Computed values

Crystal, System, Theory, Remark, BE(Ir 4f7/2) relative to the Fermi edge with single-line experimental calibration [eV], ΔE_B(Ir 4f7/2) relative to the substrate line [eV]
0.25 ML O(fcc)/Ir(111)-(2×2), "surface Ir atom (bonded to O and 9 Ir, and to C of the adsorbate; 1.0 Å below the adsorbate-free surface's top heavy atom) beside the adsorbed product of the step Ru(EtCp)2 → Ru(EtCp)* + EtCp*, surface coverage 0.98 nm⁻²", PBEsol ΔSCF on r2SCAN+rVV10 geometries, "its lab check passed, but had no case like this; the product may have lower forms", 60.75, -0.06